Simulation summary

## Ag2In2STe3(001) (C2, No. 5), Te termination above In, from the bulk band edges
r²SCAN+rVV10 results
electron affinity (EA): 4.8 eV

## Ba4RhO6 (R-3c), (10-11) surface, ending in O over 2 Ba, from the bulk band edges
r2SCAN meta-GGA results
electron affinity (EA): 2.0 eV

## huntite-type Al3B4O12Y(01-12), O termination above AlBO (out of YAlB2O2), O and O, from the bulk band edges
r2SCAN meta-GGA results
electron affinity (EA): 1.6 eV

## Ba2O6OsSm(100) (Fm-3m, No. 225), SmOsO4 termination above O, from the bulk band edges
r2SCAN meta-GGA results
remark: 4f levels left out
electron affinity (EA): 2.9 eV

## WP3O9 (Cc), (10-1) surface, ending in O over O, O and W, from the bulk band edges
r²SCAN+U results
electron affinity (EA): 4.3 eV

## tetragonal BaCu2S2(101), S termination above Cu, from the bulk band edges
r2SCAN meta-GGA results
electron affinity (EA): 3.9 eV

## BaSiSr(001) (Pnma, No. 62), Ba termination above Si, from the bulk band edges
HSE06 hybrid DFT results
electron affinity (EA): 1.7 eV

## CuLa5O7S5Ti2(001) (Pnma, No. 62), S termination above a half layer of La, LaS and O, from the bulk band edges
HSE06 hybrid DFT results
electron affinity (EA): 3.0 eV

## alpha-CN2Sr(010), CN2Sr termination above CN2Sr, from the bulk band edges
r2SCAN meta-GGA results
electron affinity (EA): 0.5 eV

## Ag2GeHgS4(101) (I-42m, No. 121), a half layer of Hg termination above S, from the bulk band edges
r2SCAN meta-GGA results
electron affinity (EA): 5.0 eV

## BaNi2O8V2(01-15) (R-3, No. 148), O termination above 2 O, from the bulk band edges
HSE06 hybrid DFT results
electron affinity (EA): 3.8 eV

## Ba2HfS2Te2(210) (I4/mmm, No. 139), Ba2HfS2Te2 termination above Ba2HfS2Te2, from the bulk band edges
HSE06 hybrid DFT results
electron affinity (EA): 4.2 eV

## AgInTeSe (I212121), (110) surface, ending in AgInSe2 over AgInTe2, from the bulk band edges
HSE06 hybrid DFT results
electron affinity (EA): 4.8 eV

## Ba2CdH6O16P4(001) (P21/c, No. 14), O (out of BaO) termination above 2 H, from the bulk band edges
r2SCAN meta-GGA results
electron affinity (EA): 3.1 eV

## CaO4Sr(100) (C2, No. 5), O termination above a half layer of O and SrCa, from the bulk band edges
HSE06 hybrid DFT results
electron affinity (EA): 2.6 eV

## CrO8P2Sn(010) (P21/m, No. 11), 2 O termination above CrSnP2O4, from the bulk band edges
HSE06 hybrid DFT results
electron affinity (EA): 4.9 eV